Calculated properties

B_Si in β-trisilicon tetranitride (charge state -1, Cs symmetry) was studied in DFT-r2SCAN, where its ⟨d(B–N)⟩ over 4 N neighbors of the defect B equals 1.620 Å and its total spin moment m_spin equals 0 μB. Within PBEsol at r2SCAN's lattice, B on Ga's site in wurtzite GaN (P63mc) (charge 0, C3v symmetry) is found to have a ⟨d(B–N)⟩ over 4 N neighbors of the defect B of 1.662 Å.